Computed values

Crystal & Symmetry & Theory & Result \\
\hline
Cu₂CdGeSeS₃ & Cm & GW (G₀W₀@r²SCAN) & quasiparticle residue at the top of the valence band 0.69; quasiparticle residue at the bottom of the conduction band 0.75 \\
Y₄Zn₂InAl & R3̄m & DFT (r2SCAN) & V_zz at the Zn nucleus 0.02 ×10²¹ V/m²; V_zz at the In nucleus 0.47 ×10²¹ V/m²; asymmetry parameter η of the In EFG tensor 0.00; size of the In NMR quadrupolar coupling C_Q 8.83 MHz; highest-frequency In NQR line 1.47 MHz; V_zz at the Al nucleus -0.04 ×10²¹ V/m² \\
CaSc₄O₆ & Cmcm & hybrid DFT (HSE06) & computed band gap E_g 0.00 eV \\
C₁₄H₃₀N₂O₁₄ & P1̄ & r²SCAN+rVV10 & V_zz at the N nucleus -2.79 ×10²¹ V/m²; asymmetry parameter η of the N EFG tensor 0.16; size of the N NMR quadrupolar coupling C_Q 1.38 MHz; highest-frequency N NQR line 1.09 MHz \\
Ge₂W₉O₂₇ & Cm & r²SCAN+U & mean Bader charge on germanium atoms 1.36 e; mean Bader charge on tungsten atoms 3.12 e; mean Bader charge on oxygen atoms -1.14 e \\
Rb3Tl3CaBr8 & R-3m & r²SCAN+rVV10 & hole effective mass in the ab plane 1.4 m_0; m_h* (∥ c) 4.9 m_0 \\
Ag4ZnAl & Cmmm & DFT (r2SCAN) & compression modulus 108 GPa \\
TlReBr₆ & C2/c & DFT (r2SCAN) & average spin moment per Re atom including induced moments 1.99 μ_B \\
Ti4Pt5Al & P4/mmm & DFT (r2SCAN) & Ti 3d PDOS at E_F (states/eV/Ti atom) 1.16; Pt 5d PDOS at E_F (states/eV/Pt atom) 0.23; Al 3p PDOS at E_F (states/eV/Al atom) 0.29 \\
Fe₂NiIr & I4/mmm & DFT (r2SCAN) & small-sphere absorption in water over the 400–700 nm range 7.6 μm²/μm³; small-sphere absorption in water over the 700–1350 nm range 2.8 μm²/μm³ \\
Rh₄InSb₃ & Pm & DFT (r2SCAN) & number of electrons in occupied 5s states per Sb atom 1.5; occupied Sb 5s band center relative to the Fermi level -10.07 eV; number of electrons in occupied 5p states per Sb atom 3.1; occupied Sb 5p band center relative to the Fermi level -4.03 eV \\
ZrNbMn₄ & R3m & DFT (r2SCAN) & shear modulus 89.3 GPa; E 200 GPa; Poisson's ratio ν 0.12; crystallographic density D_x 7.10 g/cm3; bulk modulus B 86.8 GPa; universal elastic anisotropy index 0.09 \\